1. the Σ5 (310)[001] symmetric tilt grain boundary in diamond-cubic C: r²SCAN (remark: from thin grains and few k-points, so it can be tenths of an eV off) highest occupied level relative to the bulk valence band maximum -0.38 eV, lowest empty level relative to the bulk conduction band minimum -0.42 eV